Computed values

1. Ag4 Cu3 Ni1 (C2/m, No. 12): PBEsol computed bandgap energy 0.00 eV